Calculated properties

DFT-PBEsol predicts that Mg2NiAg (P4/mmm, no. 123) has a Debye temperature from elastic constants of 323.6 K.
PET-OMAD-S (machine-learned potential) gives Cd4S2SeTe (R3m, no. 160) (+1.5% strain along [1-100], no Poisson relaxation) a min. optical phonon freq. at Γ (imag. as negative) of 24.96 cm⁻¹.
WC gives In3Ga2N4As (R3m, no. 160) a calculated bandgap energy of 0.00 eV.
DFT-PBEsol predicts that VMoSi4 (C2/m, no. 12) has a min. optical phonon freq. at Γ (imag. as negative) of 229.7 cm⁻¹, a dimensionless electron–phonon coupling λel-ph of 0.201 and an electron mean free path (EMFP) at 300 K of 10.67 nm.
SevenNet-l3i5 (machine-learned potential) predicts that NbVW (I4mm, no. 107) has a bulk modulus of 212 GPa.
MACE-MPA-0 (machine-learned potential) gives RuPd5GeSi2 (Amm2, no. 38) a min. optical phonon freq. at Γ (imag. as negative) of 35.24 cm⁻¹.
DFT-PBEsol predicts that Mg3Ir2RuIn3 (P-62m, no. 189) has a bulk modulus of 120 GPa.
DFT-HSE06 gives Nb2W2CN3 (Pmm2, no. 25) (constrained to the V2W2CN3 lattice) an electronic DOS in a window of about ±0.2 eV centered on the Fermi energy of 0.201 states/eV per atom.
rev-vdW-DF2 predicts that SrHgSn (P63mc, no. 186) (under uniaxial strain of -1% in the [0001] direction) has an electronic DOS in a window of about ±0.2 eV centered on the Fermi energy of 0.167 states/eV per atom.
TASK predicts that AuIn4 (Ccce, no. 68) has an electronic DOS in a window of about ±0.4 eV centered on the Fermi energy of 0.345 states/eV per atom.
DFT-PBEsol gives GaAlNAs (R3m, no. 160) a phonon resistivity ρph perpendicular to c at T = 300 K of 43.83 μΩ cm, a ρc (phonon-limited, 300 K) of 61.14 μΩ cm, a dimensionless electron–phonon coupling λel-ph of 0.379 and an electron mean free path (EMFP) at 300 K of 7.239 nm.
r2SCAN+D3(BJ) predicts that YLu3C2F4 (Cm, no. 8) (remark: doubtful: it includes the strain energy of another functional's geometry) has a formation enthalpy of -2.66 eV per atom.